First-principles data

* reaction AlCpCl* → Al(Cp)* + Cl* on Al/Cu-terminated θ-CuAl2(101): harmonic transition-state theory on optB88-vdW//rev-vdW-DF2 (remark: the same calculation in rev-vdW-DF2 missed its lab check on barriers) log₁₀ of the forward rate constant kf (s⁻¹) at 200 °C 11.5, log₁₀ of the forward rate constant kf (s⁻¹) at 300 °C 11.6, log₁₀ of the forward rate constant kf (s⁻¹) at 400 °C 11.7, lg(k_rev/s⁻¹) at 300 °C, site-normalised, unit coverages 11.9
* surface reaction N2H4* → NH2NH* + H* over Ru(10-15) in the presence of 1.8 adsorbed acac groups per nm², 1.69 nm² cell, acac: acetylacetonate: harmonic transition-state theory on RPBE//rev-vdW-DF2 log₁₀ of the forward rate constant kf (s⁻¹) at 200 °C 3.9, log₁₀ of the forward rate constant kf (s⁻¹) at 300 °C 5.5, log₁₀ of the forward rate constant kf (s⁻¹) at 400 °C 6.7, lg(k_rev/s⁻¹) at 300 °C, site-normalised, unit coverages 4.1
* the reaction AlH2(N(CH3)2)* → AlH(N(CH3)2)* + H* on Al-terminated NiAl(100): harmonic transition-state theory on r²SCAN+rVV10//rev-vdW-DF2 (remark: the same calculation in rev-vdW-DF2 missed its lab check on barriers) log₁₀ of the forward rate constant kf (s⁻¹) at 200 °C 8.8, log₁₀ of the forward rate constant kf (s⁻¹) at 300 °C 9.6, log₁₀ of the forward rate constant kf (s⁻¹) at 400 °C 10.2, lg(k_rev/s⁻¹) at 300 °C, site-normalised, unit coverages 10.1, reactive sticking coefficient at 300 °C (log10) 0.0
* the reaction CH3OH* → CH3O* + H* on Rh(211) precovered with 9.4 CO per nm², 1.07 nm² cell: harmonic transition-state theory on optB88-vdW//rev-vdW-DF2 (remark: the same calculation in rev-vdW-DF2 missed its lab check on clean surfaces' barriers; the layer rearranges into a higher form than its reference, and a lower one may exist) log₁₀ of the forward rate constant kf (s⁻¹) at 200 °C 4.3, log₁₀ of the forward rate constant kf (s⁻¹) at 300 °C 5.7, log₁₀ of the forward rate constant kf (s⁻¹) at 400 °C 6.7, lg(k_rev/s⁻¹) at 300 °C, site-normalised, unit coverages 8.5
* reaction Si3H8* → SiH3SiH2* + SiH3* on Co/Si-terminated CoSi(100) precovered with 3.2 Me-amd per nm², 1.56 nm² cell, Me-amd: N,N'-dimethylacetamidinate: harmonic transition-state theory on rev-vdW-DF2 (remark: this method missed its lab check on clean surfaces' barriers; it may split as it lands; the layer has a lower arrangement that the search missed; the barrier may be far too high, as the path may not begin at the reactant's lowest pose; the barrier may be too low, as DFT didn't follow the whole path) log₁₀ of the forward rate constant kf (s⁻¹) at 200 °C -8.5, log₁₀ of the forward rate constant kf (s⁻¹) at 300 °C -5.2, log₁₀ of the forward rate constant kf (s⁻¹) at 400 °C -2.9
* reaction MoCp2Cl2* → MoCpCl2* + (Cp)* on Mo(110) precovered with 3.4 C2H5 per nm², slab cell with a surface area of 1.75 nm²: harmonic transition-state theory on optB88-vdW//rev-vdW-DF2 (remark: the same calculation in rev-vdW-DF2 missed its lab check on clean surfaces' barriers; an adsorbed state may be short-lived; it may split as it lands; only an estimate, as no saddle converged; may be too fast, as any rise to the separated fragments isn't counted) log₁₀ of the forward rate constant kf (s⁻¹) at 200 °C 5.1, log₁₀ of the forward rate constant kf (s⁻¹) at 300 °C 6.6, log₁₀ of the forward rate constant kf (s⁻¹) at 400 °C 7.7
* the reaction SiH3CH3* → SiH2CH3* + H* on Si-terminated tetragonal MoSi2(112) precovered with 6.5 CH3 per nm², 1.24 nm² cell: harmonic transition-state theory on rev-vdW-DF2 (remark: this method missed its lab check on clean surfaces' barriers; the surface itself rearranges; the layer rearranges into a lower form than its reference; the layer has a lower arrangement that the search missed; the barrier may be far too high, as the path may not begin at the reactant's lowest pose; counts from the reactant's rearranged layer; the top may be too high, as its layer is in a higher form than the reactant's; may include a further rebuilding of the surface; the barrier may be far too high, as the top wasn't joined to the reactant; no saddle, as the path falls straight to the products) log₁₀ of the forward rate constant kf (s⁻¹) at 200 °C 3.3, log₁₀ of the forward rate constant kf (s⁻¹) at 300 °C 4.5, log₁₀ of the forward rate constant kf (s⁻¹) at 400 °C 5.4
* Ta(CH3)Cl2* → TaCl2* + CH3* on the N-terminated ε-TaN(10-11) surface: harmonic transition-state theory on rev-vdW-DF2 (remark: this method missed its lab check on barriers) log₁₀ of the forward rate constant kf (s⁻¹) at 200 °C 4.5, log₁₀ of the forward rate constant kf (s⁻¹) at 300 °C 5.8, log₁₀ of the forward rate constant kf (s⁻¹) at 400 °C 6.8, lg(k_rev/s⁻¹) at 300 °C, site-normalised, unit coverages 3.9
* cyclo[CH(O)CHCH2CH2CHCH]_ad + O_ad → cyclo[CH(O)CHCHCH2CHCH]_ad + OH_ad on the (100) surface of Ir: harmonic transition-state theory on r²SCAN+rVV10//rev-vdW-DF2 (remark: the same calculation in rev-vdW-DF2 missed its lab check on barriers) common logarithm of the rate constant of the forward reaction in s⁻¹ per site, at 200 °C and unit coverages 1.3, common logarithm of the rate constant of the forward reaction in s⁻¹ per site, at 300 °C and unit coverages 3.3, common logarithm of the rate constant of the forward reaction in s⁻¹ per site, at 400 °C and unit coverages 4.7, lg(k_rev/s⁻¹) at 300 °C, site-normalised, unit coverages -2.5
* the reaction CH3CH(CH3)OH* → CH3CH(CH3)O* + H* on Pt(111): harmonic transition-state theory on RPBE//rev-vdW-DF2 (remark: the reactant is unbound in this method, so this means little) log₁₀ of the forward rate constant kf (s⁻¹) at 200 °C 3.3, log₁₀ of the forward rate constant kf (s⁻¹) at 300 °C 4.8, log₁₀ of the forward rate constant kf (s⁻¹) at 400 °C 5.9
* reaction Al(CH3)* → Al* + CH3* on Al-terminated Al3Ti(110) precovered with 10.7 C per nm², slab cell with a surface area of 1.4 nm²: harmonic transition-state theory on RPBE//rev-vdW-DF2 (remark: the surface itself rearranges; the layer has a lower arrangement that the search missed; the saddle has no imaginary mode on a rigid slab; may include a further rebuilding of the surface) log₁₀ of the forward rate constant kf (s⁻¹) at 200 °C 4.8, log₁₀ of the forward rate constant kf (s⁻¹) at 300 °C 6.0, log₁₀ of the forward rate constant kf (s⁻¹) at 400 °C 6.9
* reaction Ti(CH2)(CH3)Cp2* → Ti(CH3)Cp2* + CH2* on Si-terminated TiSi(210) (axes b < c < a): harmonic transition-state theory on optB88-vdW//rev-vdW-DF2 (remark: the same calculation in rev-vdW-DF2 missed its lab check on barriers) log₁₀ of the forward rate constant kf (s⁻¹) at 200 °C 5.0, log₁₀ of the forward rate constant kf (s⁻¹) at 300 °C 6.5, log₁₀ of the forward rate constant kf (s⁻¹) at 400 °C 7.5, lg(k_rev/s⁻¹) at 300 °C, site-normalised, unit coverages 5.0